The V_N–Y_Al pair in 2H-AlN (charge +2, spin 1/2, about Cs symmetry, nucleus: N with 4 Al at 1.82 to 1.91 Å, 1.82 Å from the atom with the most spin, mean of 2 alike) was studied in HSE06, where its isotropic part of the nitrogen-14 hyperfine tensor equals 5.28 MHz, its ¹⁴N anisotropic hyperfine constant b (A∥ = a + 2b) equals 1.55 MHz, its Voronoi spin population of the atom equals 0.030 electrons, its s contribution to the site's PAW-sphere spin magnetisation equals 0.002 electrons and its site-projected net spin of p character (PAW sphere) equals 0.019 electrons.

A substitutional vanadium impurity at the boron site in c-BN (charge -1, spin 3/2, about C3v symmetry, nucleus: N with 4 B at 1.56 to 1.59 Å, 3.01 Å from the atom with the most spin, mean of 3 alike) was studied in DD-PBE0 on HSE06 geometries, where its isotropic part of the nitrogen-14 hyperfine tensor equals 2.63 MHz, its ¹⁴N anisotropic hyperfine constant b (A∥ = a + 2b) equals 0.19 MHz, its ¹⁴N NQCC equals 0.22 MHz and its Voronoi spin population of the atom equals 0.005 electrons.

Within DD-PBE0 on HSE06 geometries, the V_Ga–In_Ga pair in wurtzite GaN (charge -1, spin 1, about Cs symmetry, nucleus: N with 3 Ga at 1.92 to 1.93 Å, with the most spin, mean of 2 alike) is found to have an isotropic part of the nitrogen-14 hyperfine tensor of 17.4 MHz, a ¹⁴N anisotropic hyperfine constant b (A∥ = a + 2b) of 18.4 MHz, a ¹⁴N NQCC of 3.77 MHz and a Voronoi spin population of the atom of 0.802 electrons.

Within DD-PBE0 on HSE06 geometries, Hf on Si's site next to a vacancy of N in beta-Si3N4 (P63/m) (charge -2, spin 1/2, on the N site with 3 Si at a mean 1.74 Å, about Cs symmetry, nucleus: N with 3 Si at 1.71 to 1.82 Å, 3.84 Å from the atom with the most spin, mean of 2 alike) is found to have an isotropic part of the nitrogen-14 hyperfine tensor of 9.77 MHz, a ¹⁴N anisotropic hyperfine constant b (A∥ = a + 2b) of 0.79 MHz, a ¹⁴N NQCC of -2.34 MHz and a Voronoi spin population of the atom of 0.023 electrons.